Computed values

CoNi2Te2 (Ibam, No. 72), (010) slab, 10.4 Å film
functional: LDA
remark: doubtful: it includes the strain energy of another functional's geometry
specific surface energy: 0.57 J m⁻²

distrontium cuprate (Immm, No. 71), Al substituting for Cu, 1 in 5
functional: r2SCAN+SOC
remark: doubtful: it includes the strain energy of another functional's geometry
substitution energy E_sub: -3.48 eV

WRuGe2 (Fm-3m, No. 225)
functional: HSEsol+SOC
calculated VBM–CBM gap: 0.00 eV

In3GaAl2N6 (C2, No. 5), (100) slab, 9.9 Å film
functional: HSEsol
IP: 5.89 eV

Sn3SeTe2 (P-3m1, No. 164), As substituting for Se, 1 in 4
functional: WC
remark: doubtful: it includes the strain energy of another functional's geometry
substitution energy E_sub: 0.84 eV

In4Al3P6As (P1, No. 1), neutral As on the P site (site 3 of 6), 28-atom cell, from the pure elements
functional: LDA
remark: doubtful: it includes the strain energy of another functional's geometry
defect formation enthalpy ΔHf: 0.07 eV

LaRhGa (P4/nmm)
functional: mBEEF
density of states within about 0.2 eV of the Fermi energy: 0.769 states/eV per atom

TiCu2 (Cmcm, No. 63), (010) slab, 6.8 Å film
functional: PBEsol
density of states within about 0.4 eV of the Fermi energy: 0.753 states/eV per atom

La6Sb2AsTe3 (P-1), neutral Te-on-Sb antisite, 36-atom cell, from the pure elements
functional: LDA
remark: doubtful: it includes the strain energy of another functional's geometry
defect formation enthalpy ΔHf: -0.57 eV

GaFeN2 (P-4m2, No. 115)
functional: PBEsol
average volume per atom: 10.4 A^3/atom

ordered MoVSe3.5Te0.5 (Cm, No. 8), Sc substituting for vanadium (next to 4 Se and 2 Te), 1 in 4
functional: PET-OMat-S (machine-learned potential)
remark: doubtful: it includes the strain energy of another functional's geometry
substitution energy E_sub: -0.63 eV

Ti4SbN2S (P-6m2), (11-20) surface, 4.8 Å film
functional: PBEsol
density of states within about 0.2 eV of the Fermi energy: 0.706 states/eV per atom